Calculated properties

## NH3* dissociation to NH2* + H* on O/Ir(111) with 9.7 O atoms/nm², cell cross-section 1.03 nm^2
harmonic transition-state theory on rev-vdW-DF2 results
remark: this method missed its lab check on clean surfaces' barriers; the barrier may be too high, as the path starts above the reactants' lowest state; the layer rearranges into a higher form than its reference, and a lower one may exist; the search may have missed a lower arrangement of the layer
base-10 logarithm of the reaction probability per incident gas molecule at 300 °C, if not blocked by the layer: -8.8